Calculated properties

Zn2GeF6 (space group #162), p-type carriers; HSE06 with spin–orbit coupling; highest power factor over relaxation time (300 K): 8.4 ×10¹⁰ W/(m K² s); highest power factor over relaxation time (600 K): 24 ×10¹⁰ W/(m K² s); highest power factor over relaxation time (900 K): 41 ×10¹⁰ W/(m K² s)